DFT results

Compound	Space group	Case	Theory	Result
InNiY	P31m, trigonal	Sc-for-Y substitution, 1-in-9 replacement	HSE03	density of states within about 0.4 eV of the Fermi level 0.564 states/eV per atom
Al₂Ni₄ScTi	P4/mmm, tetragonal	-	BEEF-vdW	density of states within about 0.4 eV of the Fermi level 0.686 states/eV per atom
AuNiSn₆	C2/m, monoclinic	-	DFT-PBEsol	density of states within about 0.4 eV of the Fermi level 0.492 states/eV per atom; shear modulus (Hill average) 11.05 GPa; Young's modulus (Hill average) 31.50 GPa; Poisson's ratio (Hill average) 0.425; longitudinal speed of sound in a polycrystal 3.266 km/s; transverse speed of sound in a polycrystal 1.181 km/s
GaSn₃Zr₅	P6₃/mcm, hexagonal	Ta-for-Zr substitution (8-fold site), 1-in-20 replacement	SOGGA	density of states within about 0.4 eV of the Fermi level 0.611 states/eV per atom
Ni₂ScSi	P6₃/mmc, hexagonal	-	HSE12	density of states within about 0.4 eV of the Fermi level 0.335 states/eV per atom
CaSb₃	C2/m, monoclinic	neutral native Sb interstitial, 32-atom supercell	optB88-vdW	density of states within about 0.4 eV of the Fermi level 0.293 states/eV per atom
H-phase AlCTi₂	-	-	DFT (r2SCAN)	density of states within about 0.4 eV of the Fermi level 0.365 states/eV per atom
CSbTi₂	R-3m, rhombohedral	N-for-C substitution, 1-in-7 replacement	HSEsol	density of states within about 0.4 eV of the Fermi level 0.627 states/eV per atom
AlCo₄Fe₃	P4/mmm, tetragonal	Sn-for-Al substitution, 1-in-4 replacement	SCAN+rVV10	density of states within about 0.4 eV of the Fermi level 0.245 states/eV per atom; spin polarisation near the Fermi level 23.78 %; net spin moment of the cell 60.7 μB; largest spin moment on one atom 3.022 μB
B₂Nb₄PSn	P-6m2, hexagonal	-	DFT (r2SCAN)	density of states within about 0.4 eV of the Fermi level 0.351 states/eV per atom
Sr3FeCu2O9	P-3	neutral Cu vacancy, 45-atom cell	DFT (r2SCAN)	density of states within about 0.4 eV of the Fermi level 0.434 states/eV per atom; spin polarisation near the Fermi level -48.38 %; net spin moment of the cell 13.38 μB; largest spin moment on one atom 2.358 μB
C₂N₃Ta₄W	P3m1, trigonal	vanadium-for-Ta substitution (site 2 of 4), 1-in-16 replacement	r2SCAN+SOC	density of states within about 0.4 eV of the Fermi level 0.287 states/eV per atom
CuLa₂Si₂	C2/m, monoclinic	-	r2SCAN+SOC	density of states within about 0.4 eV of the Fermi level 0.577 states/eV per atom
Ti8Al2C3N3	P-3m1	O substituting for N (site 2 of 2), 11.1% O	hybrid DFT (HSE06)	density of states within about 0.4 eV of the Fermi level 0.251 states/eV per atom
LiNi₂Si	Fm-3m, cubic	Ga-for-Si substitution, 1-in-8 replacement	hybrid DFT (HSE06)	density of states within about 0.4 eV of the Fermi level 0.432 states/eV per atom
AsNb₂Ti	P1, triclinic	neutral Nb-on-As antisite, 32-atom supercell	hybrid DFT (HSE06)	density of states within about 0.4 eV of the Fermi level 0.596 states/eV per atom
Re₇Si₆U₄	Im-3m, cubic	Al-for-Si substitution, 1-in-12 replacement	hybrid DFT (HSE06)	density of states within about 0.4 eV of the Fermi level 0.490 states/eV per atom
CuO	I4/m, tetragonal	-	TM	density of states within about 0.4 eV of the Fermi level 0.544 states/eV per atom
Nb₂Ni₃Si Laves phase	-	neutral vacancy on the Nb sublattice, 36-atom supercell	DFT-PBEsol	density of states within about 0.4 eV of the Fermi level 1.096 states/eV per atom
Au₂Ti	P4/nmm, tetragonal	-	DFT (r2SCAN)	density of states within about 0.4 eV of the Fermi level 0.449 states/eV per atom
SrPd2InSi	P4/nmm	Ca substituting for Sr, 25% Ca	hybrid DFT (HSE06)	density of states within about 0.4 eV of the Fermi level 0.425 states/eV per atom
BaFeP	P4/nmm, tetragonal	neutral vacancy on the Fe sublattice, 24-atom supercell	DFT (LDA)	density of states within about 0.4 eV of the Fermi level 0.803 states/eV per atom
C14 TiZn2	P63/mmc	Ga substituting for Zn (12-fold site), 1 in 24	DFT (r2SCAN)	density of states within about 0.4 eV of the Fermi level 0.434 states/eV per atom; spin polarisation near the Fermi level -7.68 %; largest spin moment on one atom 1.190 μB
AsSb₃Zr₅	P6₃/mcm, hexagonal	Bi-for-Sb substitution, 1-in-12 replacement	rev-vdW-DF2	density of states within about 0.4 eV of the Fermi level 0.579 states/eV per atom
Ge₃Ir₄La₂Ti	P-4m2, tetragonal	neutral native Ir interstitial, 30-atom supercell	SCAN+rVV10	density of states within about 0.4 eV of the Fermi level 0.516 states/eV per atom
NiPS	Pca21	-	hybrid DFT (HSE06)	density of states within about 0.4 eV of the Fermi level 0.455 states/eV per atom
PdBiSe	P213	-	optB88-vdW	density of states within about 0.4 eV of the Fermi level 0.427 states/eV per atom
AgCu6	I4/mmm	In substituting for Ag, 1 in 5	DFT (r2SCAN)	density of states within about 0.4 eV of the Fermi level 0.285 states/eV per atom
Nb₂Ru₃Y	P4/mmm, tetragonal	-	DFT-PBEsol	density of states within about 0.4 eV of the Fermi level 0.852 states/eV per atom
Sc₂SnZn₂	P4/mbm, tetragonal	neutral vacancy on the Sc sublattice, 30-atom supercell	mBEEF	density of states within about 0.4 eV of the Fermi level 0.570 states/eV per atom
Al₂PTi₆	P-62m, hexagonal	neutral vacancy on the Ti sublattice (13-fold site), 54-atom supercell	MS0	density of states within about 0.4 eV of the Fermi level 0.865 states/eV per atom
Au₃LiNa₂	P6₃/mmc, hexagonal	Ag-for-Na substitution, 1-in-12 replacement	hybrid DFT (HSE06)	density of states within about 0.4 eV of the Fermi level 0.219 states/eV per atom